Calculated properties

## bare, unpassivated (001) surface of the monoclinic polymorph of HfO2, surface Hf atom (bonded to 6 O; 0.9 Å below the adsorbate-free surface's top heavy atom) beside intact adsorbed Ru(EtCp)2, coverage 0.95 per nm²
HSE06 ΔSCF on r2SCAN+rVV10 geometries results
remark: its lab check passed, but had no case like this; the surface is metastable, as it has a lower form; partly dissociated, with a bond stretched by over 18%; its calibration, in a metal, may not carry over; a bond of the surface opens; less sure, as electrons probably drifted into a level that the hole pulls down; less sure for a transition metal in a compound
BE(Hf 4f7/2) relative to E_vac of the surface prior to adsorption (single-line experimental calibration): 22.01 eV